Computed values

DFT-HSE06 gives the Sn 3d5/2 core level of ottemannite tin sesquisulfide (Pnma, No. 62) a binding energy EB (E_VBM = 0) of 482.94 eV.

DFT-r2SCAN gives the Cu 2p core level of wurtzite-stannite copper zinc silicon sulfide (reference: copper, in space group 225) a binding energy EB (E_VBM = 0) of 932.43 eV, a BE shift of -0.27 eV, an initial-state CLS of -1.39 eV and a screening contribution to ΔEB of 1.13 eV.